Within r²SCAN, wurtzite AlN co-doped with Mg (25% of cation sites) and Ta (12.5% of cation sites) ((0001) film at +2% biaxial strain, one quasi-random Al30Mg12Ta6N48 cell) (remark: not checked against measurements) is found to have a static dielectric constant in the c-plane, strain-clamped of 9.24 and a κ33 (static, fixed strain) of 12.21.

wurtzite-type GaN with indium substituted on 33.3% of the cation sites ((0001) film at +2% biaxial strain, one quasi-random Ga32In16N48 cell) was studied in LDA (remark: not checked against measurements), where its static dielectric constant in the c-plane, strain-clamped equals 11.72 and its κ33 (static, fixed strain) equals 12.60.